Calculated properties

crystal & space group & functional & lowest ω$_{opt}$(Γ) (< 0 if imaginary) [cm⁻¹] \\
\hline
AuAlS$_2$ & P2/c, monoclinic & DFT (PBEsol) & 47.33 \\